First-principles data

* Cs2KP [P63/mmc, hexagonal]: r²SCAN+rVV10 E(VB) − E(VB−1) 0.00 eV
* NaNb3O8 [Ibam, orthorhombic]: r²SCAN E(VB) − E(VB−1) 0.00 eV